## Fe4Ni in No. 87
SevenNet-l3i5 (machine-learned potential) results
remark: without LO-TO splitting
highest zone-center phonon frequency: 231 cm-1

## cubic antiperovskite Ba3SnO, +3% uniaxial strain along [001]
DFT-LDA results
remark: without LO-TO splitting
highest zone-center phonon frequency: 200 cm-1